## the reaction Ru(dmbd)(CO)3* → Ru(CO)3* + dmbd* on Ru(10-15) precovered with 5.9 NH per nm², 1.69 nm² cell, dmbd: 2,3-dimethylbutadiene
harmonic transition-state theory on optB88-vdW//rev-vdW-DF2 results
remark: the same calculation in rev-vdW-DF2 missed its lab check on clean surfaces' barriers; the layer rearranges into a higher form than its reference, and a lower one may exist; an adsorbed state may be short-lived; the search may have missed a lower arrangement of the layer; may be too fast, as any rise to the separated fragments isn't counted
log10 of the forward rate constant in s⁻¹ at 200 °C: 6.2
log10 of the forward rate constant in s⁻¹ at 300 °C: 7.5
log10 of the forward rate constant in s⁻¹ at 400 °C: 8.4

## reaction Ir(EtCp)(chd)* → Ir(EtCp)* + chd* on Ir(111) precovered with 5.6 CO per nm², 1.61 nm² cell, chd: 1,3-cyclohexadiene
harmonic transition-state theory on optB88-vdW//rev-vdW-DF2 results
remark: the same calculation in rev-vdW-DF2 missed its lab check on clean surfaces' barriers; the barrier may be too high, as the path starts above the reactants' lowest state; DFT didn't follow the whole path; may be too fast, as any rise to the separated fragments isn't counted
log10 of the forward rate constant in s⁻¹ at 200 °C: -1.6
log10 of the forward rate constant in s⁻¹ at 300 °C: 0.9
log10 of the forward rate constant in s⁻¹ at 400 °C: 2.7